Simulation summary

We ran MACE-MPA-0 (machine-learned potential) on Hg2ZnSSe2 (space group #8) and found that its minimum optical phonon frequency ω_min at the Γ point (imaginary modes negative) is 24.82 1/cm.